| compound | symmetry | system | functional | remark | result |
|---|---|---|---|---|---|
| model SiOCH: methylated a-SiO$_2$, 2.8 Si-CH$_3$ nm⁻², 1.4 OH nm⁻² | - | reaction [C4H12NSi]* + Ru(PhEt)(Et-chd) → [C4H12NSi]Ru(PhEt)* + Et-chd (Ru(PhEt)(Et-chd) = (1-ethyl-1,4-cyclohexadiene)(ethylbenzene)ruthenium) at a full inhibitor layer of bis(dimethylamino)dimethylsilane (bound by SiMe2(NMe2)2 + H* → SiC4H12N* + C2H7N; 0.7 per nm²), A = 1.45 nm², P = 10 Pa | transition-state theory on rev-vdW-DF2//r2SCAN+rVV10 | not checked against measurements; from a constrained structure, not a true saddle; one patch of a glass that a learned potential made; the slab may have a lower form; with estimated vibrations | log k (base 10, k in s⁻¹) for the surface reaction from the adsorbed state at 250 °C -14.9 |
| cubic Ba-Cd compound BaCd | Pm-3m | DFT-r2SCAN optimised crystal structure | LAK + Boltzmann transport with a constant mean free path | the same calculation in r2SCAN missed its lab check | low-field ordinary Hall constant at 295 K (positive if hole-like) 1.82 ×10⁻¹⁰ m³/C |